Calculated properties

## nitrided SiO<sub>2</sub> film on the Si(110) substrate, Si dangling bond (backed by three Si, a centre of the Pb family) (charge -1; 0.4 Å into the Si from the interface; nearest its centre are Si at 0.0 Å, Si at 2.3 Å and Si at 2.3 Å) in a stack
PBEsol on HSE06 geometries results
remark: atoms' shifts narrowly missed their lab check; one small model of the interface
Si 2p ΔBE due to the defect (initial state, single atom, r = 0.0 Å from the defect centre): -1.01 eV
defect-induced Si 2p core-level binding energy shift (initial-state approximation, single atom at 2.3 Å from the defect centre, lower-valued of 2 groups there): -0.54 eV
initial-state ΔBE(Si 2p) due to the defect (single atom, higher ΔBE of 2 site types 2.3 Å from defect center): -0.48 eV
Si 2p ΔBE due to the defect (initial state, single atom, r = 2.4 Å from the defect centre): -0.52 eV
O 1s ΔBE due to the defect (initial state, single atom, r = 3.2 Å from the defect centre): -0.49 eV
O 1s ΔBE due to the defect (initial state, single atom, r = 3.5 Å from the defect centre): -0.46 eV